a Si vacancy with N in place of C beside it near the interface of SiO2 on the polar faces of 4H-SiC (3.2 Å into the 4H-SiC from interface 1, the Si face, (0001), of 4H-SiC against SiO2) was studied in HISS (remark: one site in one model; a metastable level in HSE06; the defect moves or rebonds away from this site; includes a wider rearrangement of the stack; its rebonding leaves an atom further out short of a bond; the same calculation in HSE06 missed its lab check), where its transition level above valence band of 4H-SiC (+3/+2) equals 0.66 eV and its transition level above valence band of 4H-SiC (+2/+1) equals 0.85 eV.